Simulation summary

AM05 gives As$_{4}$Au$_{3}$La$_{3}$ (No. 220) (remark: doubtful: it includes the strain energy of another functional's geometry) an E$_{form}$ of -0.9 eV atom⁻¹. PET-OMAD-S (machine-learned potential) predicts that Ag$_{5}$CdPb$_{2}$ (No. 25) has an E$_{form}$ of 0.1 eV atom⁻¹. GGA-PBE predicts that C$_{3}$Ge$_{5}$ (No. 156) has an E$_{form}$ of 0.5 eV atom⁻¹. RPBE predicts that ordered SrHf$_{0.5}$Ti$_{0.5}$O$_{3}$ (No. 123) has an E$_{form}$ of -3.3 eV atom⁻¹. LDA gives AlO$_{3}$Sc (No. 221) an E$_{form}$ of -3.3 eV atom⁻¹. rev-vdW-DF2 gives BO$_{4}$V (No. 65) an E$_{form}$ of -1.9 eV atom⁻¹. LDA predicts that Ge2SSe (Pmn21) has an E$_{form}$ of -0.3 eV atom⁻¹. GGA-PBEsol predicts that Nb$_{2}$S$_{5}$ (No. 55) has an E$_{form}$ of -0.6 eV atom⁻¹. GGA-PBEsol gives RhPtAl2 (C2/m) an E$_{form}$ of -0.8 eV atom⁻¹. SevenNet-0 (machine-learned potential) predicts that AlCs$_{4}$P$_{4}$V (No. 23) has an E$_{form}$ of -0.5 eV atom⁻¹. GGA-PBE gives ScInN2 (C2/m) (remark: doubtful: it includes the strain energy of another functional's geometry) an E$_{form}$ of -0.7 eV atom⁻¹. GGA-PBEsol gives BeLiSb (No. 186) an E$_{form}$ of -0.3 eV atom⁻¹.